α-cristobalite SiO2 cut along the (101) plane and hydroxylated to 4.9 Q³ Si–OH groups per nm², etch step (*O)SiF3 + COF2(g) → *OCOF + SiF4(g) (COF2 breaking the last Si-O back bond; once the site has reacted with 2 HF), 1.63 nm² cell / r²SCAN+rVV10 / length of the new O-C bond in the product 1.31 Å